Calculated properties

ThRuSi3 (I4mm) by r2SCAN, at 300 K with vibrations => phonon-corrected volume V at room temperature from the r2SCAN meta-GGA 17.86 A^3/atom